Simulation summary

Crystal; Symmetry; Method; Volume [Å³/atom]
cubic Hf2ReAl; Fm-3m; r2SCAN+rVV10; 17.9
DyNi2B2; I4/mmm; DFT-r2SCAN; 11.6